First-principles data

When an adsorbed palladium cluster of 2 atoms on the clean Ti-terminated TiN(111) surface (lowest-energy isomer identified, without surface reaction) is calculated with RPBE (remark: the same calculation in r2SCAN+rVV10 missed its lab check; the program warned about an electronic state; the slab's magnetism may be an artefact), the E$_{b}$/n relative to isolated adatoms (positive = attractive) is 0.04 eV and the adatom detachment energy (one atom, final state an isolated adatom) is 0.09 eV.

When Ru_5 cluster adsorbed on Ru(0001) (lowest-energy isomer identified, without surface reaction) is calculated with DFT-PBEsol (remark: the same calculation in r2SCAN+rVV10 missed its lab check), the E$_{b}$/n relative to isolated adatoms (positive = attractive) is 0.57 eV, the formation energy per atom relative to the bulk metal is 0.95 eV, the per-atom atomization energy of the supported cluster, to free atoms and the bare surface is 6.82 eV and the splitting energy into 3-atom + 2-atom adsorbed clusters is 1.30 eV.

When the W5 cluster on a (101)-oriented α-cristobalite SiO$_{2}$ substrate with an areal density of 4.9 Si-CH$_{3}$/nm² (lowest-energy isomer identified, without surface reaction) is calculated with r2SCAN+rVV10 (remark: this method missed its lab check; rests on an intact structure that is metastable against reacting with the surface), the E$_{b}$/n relative to isolated adatoms (positive = attractive) is 3.83 eV, the adatom detachment energy (one atom, final state an isolated adatom) is 5.83 eV and the splitting energy into 3-atom + 2-atom adsorbed clusters is 7.14 eV.

When a 2-atom Au cluster on bare distorted cubic TaN(100) (lowest-energy isomer identified, without surface reaction) is calculated with r2SCAN+rVV10 (remark: this method missed its lab check; the slab's magnetism may be an artefact; a cluster changed between flat and heaped in this method; the heaped form may be barely stable, or a saddle; a soft, vacancy-free slab, unlike the real crystal), the E$_{b}$/n relative to isolated adatoms (positive = attractive) is 0.12 eV, the adatom detachment energy (one atom, final state an isolated adatom) is 0.24 eV, the formation energy per atom relative to the bulk metal is 0.43 eV and the per-atom atomization energy of the supported cluster, to free atoms and the bare surface is 3.39 eV.

We ran DFT-PBEsol on a 5-atom Cu cluster on β-Si3N4(0001) with 6.0 Si-H and 6.0 NH per nm² (lowest-energy isomer identified, without surface reaction) (remark: the same calculation in r2SCAN+rVV10 missed its lab check; rests on an intact structure that is metastable against reacting with the surface) and found that its E$_{b}$/n relative to isolated adatoms (positive = attractive) is 1.36 eV, its adatom detachment energy (one atom, final state an isolated adatom) is 1.59 eV, its formation energy per atom relative to the bulk metal is 1.77 eV, its per-atom atomization energy of the supported cluster, to free atoms and the bare surface is 2.31 eV and its splitting energy into 3-atom + 2-atom adsorbed clusters is 1.51 eV.

When an adsorbed Ir2 cluster on otherwise adsorbate-free wurtzite ZnO(10$\bar{1}$0) (lowest-energy isomer identified, without surface reaction) is calculated with rev-vdW-DF2 (remark: the same calculation in r2SCAN+rVV10 missed its lab check; rests on an intact structure that is metastable against reacting with the surface), the E$_{b}$/n relative to isolated adatoms (positive = attractive) is 1.30 eV, the adatom detachment energy (one atom, final state an isolated adatom) is 2.59 eV, the formation energy per atom relative to the bulk metal is 3.54 eV and the per-atom atomization energy of the supported cluster, to free atoms and the bare surface is 4.16 eV.

We ran rev-vdW-DF2 on Cu_4/Si(100)-(2×1) with each dimer capped by one NH$_{2}$ and one H, all NH$_{2}$ groups lying along one side of the row (lowest-energy isomer identified, without surface reaction) (remark: the same calculation in r2SCAN+rVV10 missed its lab check; an atom lies within the surface; may include a change of the surface itself; includes the cost of raising sunken adatoms to the surface; rests on an intact structure that is metastable against reacting with the surface) and found that its E$_{b}$/n relative to isolated adatoms (positive = attractive) is 0.67 eV and its adatom detachment energy (one atom, final state an isolated adatom) is 0.67 eV.

We ran rev-vdW-DF2 on an adsorbed molybdenum cluster of 5 atoms on single-layer MoS$_{2}$ (lowest-energy isomer identified, without surface reaction) (remark: the same calculation in r2SCAN+rVV10 missed its lab check; rests on an intact structure that is metastable against reacting with the surface) and found that its E$_{b}$/n relative to isolated adatoms (positive = attractive) is 2.41 eV, its adatom detachment energy (one atom, final state an isolated adatom) is 3.18 eV, its formation energy per atom relative to the bulk metal is 2.65 eV, its per-atom atomization energy of the supported cluster, to free atoms and the bare surface is 4.11 eV and its splitting energy into 3-atom + 2-atom adsorbed clusters is 4.14 eV.

We ran RPBE on Rh cluster with 5 atoms on Cu(111) (lowest-energy isomer identified, without surface reaction) (remark: the same calculation in r2SCAN+rVV10 missed its lab check; the program warned about an electronic state) and found that its E$_{b}$/n relative to isolated adatoms (positive = attractive) is 0.88 eV, its adatom detachment energy (one atom, final state an isolated adatom) is 1.00 eV, its formation energy per atom relative to the bulk metal is 1.13 eV, its per-atom atomization energy of the supported cluster, to free atoms and the bare surface is 3.85 eV and its splitting energy into 3-atom + 2-atom adsorbed clusters is 1.38 eV.

When Rh cluster with 2 atoms on W(110) (lowest-energy isomer identified, without surface reaction) is calculated with RPBE (remark: the same calculation in r2SCAN+rVV10 missed its lab check), the E$_{b}$/n relative to isolated adatoms (positive = attractive) is -0.01 eV, the adatom detachment energy (one atom, final state an isolated adatom) is -0.02 eV, the formation energy per atom relative to the bulk metal is -0.76 eV and the per-atom atomization energy of the supported cluster, to free atoms and the bare surface is 5.75 eV.

We ran HSE06+D3(BJ)//r2SCAN+rVV10 on an adsorbed palladium cluster of 6 atoms on single-layer WSe$_{2}$ (lowest-energy isomer identified, without surface reaction) (remark: the same calculation in r2SCAN+rVV10 missed its lab check) and found that its E$_{b}$/n relative to isolated adatoms (positive = attractive) is 0.29 eV, its per-atom atomization energy of the supported cluster, to free atoms and the bare surface is 2.33 eV and its splitting energy into 4-atom + 2-atom adsorbed clusters is 0.99 eV.

We ran DFT-PBEsol on the Sn cluster of 6 atoms on the hydroxylated α-Al$_{2}$O$_{3}$(0001) surface, with 15.3 bridging OH per nm² (lowest-energy isomer identified, without surface reaction) (remark: the same calculation in r2SCAN+rVV10 missed its lab check) and found that its E$_{b}$/n relative to isolated adatoms (positive = attractive) is 1.76 eV, its splitting energy into 4-atom + 2-atom adsorbed clusters is 2.53 eV and its splitting energy into 3-atom + 3-atom adsorbed clusters is 4.18 eV.

When tungsten cluster (n = 6) on a bare AlN(10$\bar{1}$0) substrate (lowest-energy isomer identified, without surface reaction) is calculated with HSE06+D3(BJ)//r2SCAN+rVV10 (remark: the same calculation in r2SCAN+rVV10 missed its lab check; a larger cell may hold a lower, longer shape; the program warned about an electronic state; the flat form isn't level), the E$_{b}$/n relative to isolated adatoms (positive = attractive) is 2.38 eV, the per-atom atomization energy of the supported cluster, to free atoms and the bare surface is 5.77 eV and the splitting energy into 4-atom + 2-atom adsorbed clusters is 3.87 eV.

When Ti_6 cluster on graphene (lowest-energy isomer identified, without surface reaction) is calculated with r2SCAN+rVV10 (remark: this method missed its lab check), the E$_{b}$/n relative to isolated adatoms (positive = attractive) is 1.51 eV, the adatom detachment energy (one atom, final state an isolated adatom) is 1.89 eV, the formation energy per atom relative to the bulk metal is 1.89 eV, the per-atom atomization energy of the supported cluster, to free atoms and the bare surface is 2.98 eV, the splitting energy into 4-atom + 2-atom adsorbed clusters is 2.43 eV and the splitting energy into 3-atom + 3-atom adsorbed clusters is 2.37 eV.

When an adsorbed rhodium cluster of 2 atoms on single-layer MoTe$_{2}$ (lowest-energy isomer identified, without surface reaction) is calculated with DFT-PBEsol (remark: the same calculation in r2SCAN+rVV10 missed its lab check; an atom lies within the surface; a much lower form may have been missed), the E$_{b}$/n relative to isolated adatoms (positive = attractive) is 0.74 eV, the adatom detachment energy (one atom, final state an isolated adatom) is 1.47 eV, the formation energy per atom relative to the bulk metal is 2.01 eV and the per-atom atomization energy of the supported cluster, to free atoms and the bare surface is 4.66 eV.

When rhodium cluster (n = 3) on a bare TaC(100) substrate (lowest-energy isomer identified, without surface reaction) is calculated with RPBE (remark: the same calculation in r2SCAN+rVV10 missed its lab check), the E$_{b}$/n relative to isolated adatoms (positive = attractive) is 0.31 eV, the adatom detachment energy (one atom, final state an isolated adatom) is 0.49 eV, the formation energy per atom relative to the bulk metal is 0.44 eV and the per-atom atomization energy of the supported cluster, to free atoms and the bare surface is 4.55 eV.